DFT results

Ca10P6O24S [P-3] was studied in DFT (r2SCAN), where its square root of the per-axis mean-square displacement (MSD) of Ca at 0 K equals 0.050 Å, its square root of the per-axis mean-square displacement (MSD) of P at 0 K equals 0.041 Å, its square root of the per-axis mean-square displacement (MSD) of O at 0 K equals 0.061 Å and its square root of the per-axis mean-square displacement (MSD) of S at 0 K equals 0.054 Å.
Within r2SCAN with spin–orbit coupling, mobile electrons in orthorhombic BaSiO3 is found to have a Seebeck coefficient at 300 K and a carrier concentration of 1e+18 cm⁻³ of -388 uV/K, a Seebeck coefficient at 300 K and a carrier concentration of 1e+19 cm⁻³ of -199 uV/K and a Seebeck coefficient at 300 K and a carrier concentration of 1e+20 cm⁻³ of -61 uV/K.
Within DFT (r2SCAN), the Ba 3d core level of Ba5Nb4O15 [P-3m1] (reference: barium, in space group 229) is found to have a binding energy E_B (E_VBM = 0) of 777.64 eV, a shift in binding energy of -2.86 eV, a core-level shift excluding final-state screening of -4.71 eV and a final-state relaxation component of ΔBE of 1.85 eV.
Within DFT (r2SCAN), PtSiS [Pca21] is found to have an average on-site IFC (Pt) of 281 N/m, an average on-site IFC (Si) of 240 N/m and an average on-site IFC (S) of 196 N/m.
Within DFT (r2SCAN), BaI2O6 [C2/c] is found to have a Ba-projected ⟨ω_ph⟩ of 96 1/cm, an I-projected ⟨ω_ph⟩ of 190 1/cm and an O-projected ⟨ω_ph⟩ of 400 1/cm.
Within DFT (r2SCAN), GaZn2PN4 [I-4] is found to have a frequency of the most intense Raman mode of 617 1/cm, a percentage of the total Raman spectral area in the strongest line of 43, a scattering efficiency of the strongest Raman-active phonon of 39 ×10⁻⁹ per cm per sr, a Raman efficiency summed over all modes of 90 ×10⁻⁹ per cm per sr and a ⟨ε_∞⟩ of 5.13.
Within DFT (r2SCAN), ZnMgLa2Se5 [Cmc2_1] is found to have a second-order elastic constant C44 of 28.5 GPa, a second-order elastic constant C55 of 39.9 GPa and a second-order elastic constant C66 of 33.6 GPa.
Within DFT (r2SCAN), Mg3Hf2ZrN6 [C2/m] is found to have a square root of the a-axis mean-square displacement of Mg at 298 K of 0.077 Å, a root mean square displacement (RMSD) of Mg along the crystallographic b axis at 298 K of 0.077 Å, an rms thermal displacement of Mg atoms parallel to c at 298 K of 0.068 Å, a square root of the a-axis mean-square displacement of Hf at 298 K of 0.051 Å, a root mean square displacement (RMSD) of Hf along the crystallographic b axis at 298 K of 0.051 Å and an rms thermal displacement of Hf atoms parallel to c at 298 K of 0.060 Å.
Within r2SCAN+U, LiMnO5P [P-1] is found to have a volume per atom of 9.9 Å3/atom.
MnNaRb2F6 [I4/mmm] (T = 300 K) was studied in r2SCAN+U, where its 50% quantile of the κ_L-weighted phonon frequency distribution for a 100 nm grain size equals 59 1/cm and its 90% quantile of the κ_L-weighted phonon frequency distribution for a 100 nm grain size equals 245 1/cm.
Electrons in Ag2PdF6 [P42/mnm] was studied in r2SCAN with spin–orbit coupling (remark: The undoped crystal's own electrons and holes change the coefficient by 10 μV/K or more up to 10¹⁹ per cm³ at 900 K, and the second set's often at heavier doping and lower temperature too. Those values hang on the gap, and on giving electrons and holes the same relaxation time. r2SCAN usually makes a gap too narrow. HSE06 gives these bands a gap of 1.92 eV), where its peak thermoelectric power factor per relaxation time at 300 K equals 15 ×10¹⁰ W/(m K² s), its peak thermoelectric power factor per relaxation time at 600 K equals 25 ×10¹⁰ W/(m K² s) and its peak thermoelectric power factor per relaxation time at 900 K equals 32 ×10¹⁰ W/(m K² s).
α-Al3Y was studied in DFT (r2SCAN), where its electron-phonon resistivity at 300 K equals 15.0 micro-ohm cm.